First-principles data

Ni2Al3 (I4/mmm), +1.2% uniaxial strain along [100] | PBEsol+DMFT | maximum long-time d-shell magnetic moment in the paramagnetic phase 0.013 μ_B | largest instantaneous d-shell magnetic moment 0.929 μ_B | mass enhancement m*/m 1.106
Ru₂Co₃Ga (Cmmm, No. 65) | PBEsol+DMFT | maximum long-time d-shell magnetic moment in the paramagnetic phase 0.598 μ_B | largest instantaneous d-shell magnetic moment 1.577 μ_B | mass enhancement m*/m 1.804
WCrNi (Imma, No. 74) | PBEsol+DMFT | maximum long-time d-shell magnetic moment in the paramagnetic phase 0.310 μ_B | largest instantaneous d-shell magnetic moment 1.977 μ_B | mass enhancement m*/m 1.294
Cr (Im3̄m, No. 229), +6.75% shear, axes [001] and [110] | PBEsol+DMFT | maximum long-time d-shell magnetic moment in the paramagnetic phase 0.054 μ_B | largest instantaneous d-shell magnetic moment 1.926 μ_B | mass enhancement m*/m 1.232
Mn₃Ge (Pm3̄n, No. 223) | PBEsol+DMFT | maximum long-time d-shell magnetic moment in the paramagnetic phase 1.041 μ_B | largest instantaneous d-shell magnetic moment 2.222 μ_B | mass enhancement m*/m 2.300
hexagonal SrNiO₃ | PBEsol+DMFT | maximum long-time d-shell magnetic moment in the paramagnetic phase 0.050 μ_B | largest instantaneous d-shell magnetic moment 1.175 μ_B
Ba4ZnCuF12 (C2/m) | PBEsol+DMFT | maximum long-time d-shell magnetic moment in the paramagnetic phase 0.968 μ_B | largest instantaneous d-shell magnetic moment 0.987 μ_B
TiW₃S₄Se₄ (P3m1, No. 156) | PBEsol+DMFT | maximum long-time d-shell magnetic moment in the paramagnetic phase 0.051 μ_B | largest instantaneous d-shell magnetic moment 1.491 μ_B | mass enhancement m*/m 1.063
FeCo₃ (I4/mmm, No. 139) | PBEsol+DMFT | maximum long-time d-shell magnetic moment in the paramagnetic phase 1.840 μ_B | largest instantaneous d-shell magnetic moment 2.402 μ_B
VAu₆Li (P4/mmm, No. 123), in the unit cell of VAu₆Cu | PBEsol+DMFT | maximum long-time d-shell magnetic moment in the paramagnetic phase 3.271 μ_B | largest instantaneous d-shell magnetic moment 3.440 μ_B
Y5NiSe4 (I4/m), +2.4% biaxial strain in the (001) plane | PBEsol+DMFT | maximum long-time d-shell magnetic moment in the paramagnetic phase 0.030 μ_B | largest instantaneous d-shell magnetic moment 1.037 μ_B | mass enhancement m*/m 1.021
Ti₂Co (I4/mmm, No. 139), +1.2% uniaxial strain parallel to [110] | PBEsol+DMFT | maximum long-time d-shell magnetic moment in the paramagnetic phase 0.292 μ_B | largest instantaneous d-shell magnetic moment 1.650 μ_B | mass enhancement m*/m 1.382